First-principles data

| Formula | Space group | Case | Functional | Remark | Result | observed |
|---|---|---|---|---|---|---|
| Pd₅Zr | Cmmm, #65 | - | EAM (force field) | - | lowest zone-center optical phonon frequency (negative if imaginary) 100.3 1/cm | - |
| PbSn₈Si | I4̄, #82 | - | r2SCAN | - | lowest zone-center optical phonon frequency (negative if imaginary) 46.44 1/cm | - |
| Zn₂Cd₃S₄Te | R3m, #160 | - | PET-OMat-S+D3(BJ) (machine-learned potential) | - | lowest zone-center optical phonon frequency (negative if imaginary) 24.63 1/cm | - |
| AlRhRuNb | P4mm, #99 | - | PBEsol | - | lowest zone-center optical phonon frequency (negative if imaginary) 134.4 1/cm | - |
| CuAu-ordered CuAlSe2 | P-4m2 | +0.8% uniaxial strain along [110] | rVV10 | - | lowest zone-center optical phonon frequency (negative if imaginary) 12.95 1/cm | - |
| YClBr₂ | C2/m, #12 | +1.5% biaxial strain in the (001) plane | LDA | - | lowest zone-center optical phonon frequency (negative if imaginary) 37.01 1/cm | - |
| Ba2CuO3 | Immm | +0.5% uniaxial strain along [001] | PET-MAD-S 1.6 (machine-learned potential) | - | lowest zone-center optical phonon frequency (negative if imaginary) 92.71 1/cm | - |
| Ta2NbTiN4 | Pmm2 | - | PBEsol | - | lowest zone-center optical phonon frequency (negative if imaginary) 177.0 1/cm; electron-phonon coupling parameter 0.274; electron mean free path at 300 K 6.394 nm | - |
| InAlPBi | Pmc2₁, #26 | - | r2SCAN | metallic, and in good metals electrons carry most of the heat; the lattice part leaves out scattering by electrons, so may be too high | lowest zone-center optical phonon frequency (negative if imaginary) 23.03 1/cm; orientation-averaged phonon thermal conductivity at 300 K 9.440 W/mK; isotropic average of the lattice thermal conductivity tensor at 300 K in the absence of isotopic disorder 9.446 W/mK | - |
| Bi₃Mg₄Cs | P4/mmm, #123 | - | PBEsol+D3(BJ) | - | lowest zone-center optical phonon frequency (negative if imaginary) 46.30 1/cm | - |
| HgCd4SeTe4 | R3m | -0.75% biaxial strain in the (0001) plane | PBEsol | - | lowest zone-center optical phonon frequency (negative if imaginary) 17.95 1/cm | - |
| Sn₄ZnMg₇ | P4̄3m, #215 | - | HSE06 | - | lowest zone-center optical phonon frequency (negative if imaginary) 46.01 1/cm | - |
| InNaS₂ | I4̄2d, #122 | - | PET-OMAD-S (machine-learned potential) | - | lowest zone-center optical phonon frequency (negative if imaginary) 75.69 1/cm | - |
| Cd₂Mg₂CsP₃ | R3̄m, #166 | - | MACE-MPA-0 (machine-learned potential) | - | lowest zone-center optical phonon frequency (negative if imaginary) 44.69 1/cm | - |
| HgAg₂SiS₂Se₂ | Fmm2, #42 | - | PBEsol | - | lowest zone-center optical phonon frequency (negative if imaginary) 14.13 1/cm | - |
| MoLuO₄Cl | P1̄, #2 | -1% biaxial strain in the (001) plane | PBEsol | - | lowest zone-center optical phonon frequency (negative if imaginary) 61.00 1/cm; mean clamped-ion dielectric constant 3.928; mean long-wavelength refractive index 1.982 | - |
| SrClBr | R3̄m, #166 | - | HSE06 | - | lowest zone-center optical phonon frequency (negative if imaginary) 58.95 1/cm | - |
| TaNi6Sn | P4/mmm | - | HSE06 | - | lowest zone-center optical phonon frequency (negative if imaginary) 114.2 1/cm | - |
| Sc₂SbTe | P4/mmm, #123 | - | PBEsol | - | lowest zone-center optical phonon frequency (negative if imaginary) 48.00 1/cm; phonon contribution to the basal-plane electrical resistivity at 300 K 26.65 μΩ-cm; c-axis electron-phonon resistivity at 300 K 23.16 μΩ-cm; electron-phonon coupling parameter 0.310; electron mean free path at 300 K 6.863 nm | - |
| ZrIrZnIn | F-43m | - | PBEsol | - | lowest zone-center optical phonon frequency (negative if imaginary) 100.7 1/cm | - |
| Al₂YN₃ | Imm2, #44 | - | r2SCAN | - | lowest zone-center optical phonon frequency (negative if imaginary) 172.3 1/cm; mean clamped-ion dielectric constant 5.342; mean long-wavelength refractive index 2.311 | - |
| Al₂MgTe₄ | I4̄, #82 | - | r2SCAN | - | lowest zone-center optical phonon frequency (negative if imaginary) 60.91 1/cm; orientation-averaged phonon thermal conductivity at 300 K 5.409 W/mK; κph(300 K) perpendicular to the c axis 4.845 W/mK; κL,c(300 K) 6.538 W/mK; isotropic average of the lattice thermal conductivity tensor at 300 K in the absence of isotopic disorder 5.600 W/mK | - |
| Mg3Sc4Zr | P4/mmm | - | PET-OMat-S (machine-learned potential) | - | lowest zone-center optical phonon frequency (negative if imaginary) 65.57 1/cm | - |
| Sr2Ca4TeSe5 | C2 | +3.38% shear strain between [100] and [010] | r2SCAN | - | lowest zone-center optical phonon frequency (negative if imaginary) 83.09 1/cm | - |
| Fr2Ga2P2O | C2/m | on the lattice of Fr2Ga2As2O | PBEsol | - | lowest zone-center optical phonon frequency (negative if imaginary) 35.59 1/cm | - |
| KNbO3 | P4mm | +2% uniaxial strain along [001], other dimensions held | r2SCAN | - | lowest zone-center optical phonon frequency (negative if imaginary) -101.0 1/cm; mean clamped-ion dielectric constant 4.910; mean long-wavelength refractive index 2.216; Δn (ne − no) -0.261 | unstrained KNbO3 (Amm2): electronic permittivity = 4.5 (single crystal, at 1060 nm, square of refractive index at 1.06 um), refractive index = 2.33 (at 633 nm), size of the birefringence = 0.1478 (single crystal) |
| Co2NiAl3 | C2/m | -4.5% biaxial strain in the (001) plane | r2SCAN | - | lowest zone-center optical phonon frequency (negative if imaginary) 196.2 1/cm | - |
| Al₆PAs₅ | P4̄m2, #115 | - | GFN1-xTB (tight binding) | - | lowest zone-center optical phonon frequency (negative if imaginary) 51.20 1/cm | - |
| In₂CuPdAu₂ | C2, #5 | - | r2SCAN | - | lowest zone-center optical phonon frequency (negative if imaginary) 32.45 1/cm | - |
| YLaGeSe | R3m, #160 | - | PET-MAD-S 1.6 (machine-learned potential) | - | lowest zone-center optical phonon frequency (negative if imaginary) 100.6 1/cm | - |
| MgSc3Cu2 | P4/mmm | - | PET-MAD-S 1.6 (machine-learned potential) | - | lowest zone-center optical phonon frequency (negative if imaginary) 87.74 1/cm | - |
| NbRuRhCu | Pmmm | on the lattice of NbRuNiCu | HSE06 | - | lowest zone-center optical phonon frequency (negative if imaginary) 152.9 1/cm | - |